r2SCAN with HSE06's shift run on amorphous Sn0.7Hf0.3Ox (remark: a learned potential made the glass) finished: calculated Tauc gap = 2.98 eV, refractive index (633 nm) = 2.056
r2SCAN with HSE06's shift run on amorphous lanthanum hafnium oxynitride (Hf/(La+Hf) = 0.44, N/(N+O) = 0.13) (remark: a learned potential made the glass) finished: calculated Tauc gap = 3.83 eV, refractive index (633 nm) = 2.162
r2SCAN run on amorphous Zr0.81Y0.19O1.91 (remark: a learned potential made the glass) finished: ε(0) = 22.9
r2SCAN+rVV10 run on amorphous Zr0.36Hf0.35Al0.29O1.86 (remark: a learned potential made the glass) finished: ρ = 6.529 g/cm3, E = 147 GPa, cation coordination number (mean) = 5.98, average bond length d_avg = 2.052 Å, formation energy E_f = -3.57 eV/atom